Calculations on a Sc-on-Hf substitution (ScHf) in monoclinic HfO2 (charge +1, spin 1, about C1 symmetry, nucleus: Hf with 7 O at 2.04 to 2.24 Å, 2.16 Å from the atom with the most spin) with DD-PBE0 on HSE06 geometries (remark: a lower, rearranged state exists) yield a spin density integrated over the atom's Voronoi cell of -0.011 electrons.